Simulation summary

Calculations on the gas-phase reaction Rh(MeCp)(cod) + NH3 → Rh(NH2)(cod) + MeCpH (cod: 1,5-cyclooctadiene) with ωB97M-V//PBE0-D3(BJ) (remark: not checked against measurements; the saddle lies below the separated products; the barrier from the reactants' complex may be much higher) yield a one-step barrier height in enthalpy at 298 K with respect to the free reactants of 153.7 kJ mol⁻¹, an activation Gibbs energy ΔG‡ at 298 K and 1 bar for a single step, with separated reactants as the zero of energy of 200 kJ mol⁻¹, an activation Gibbs energy ΔG‡ at 500 K and 1 bar for a single step, with separated reactants as the zero of energy of 233 kJ mol⁻¹ and an activation Gibbs energy ΔG‡ at 700 K and 1 bar for a single step, with separated reactants as the zero of energy of 265 kJ mol⁻¹.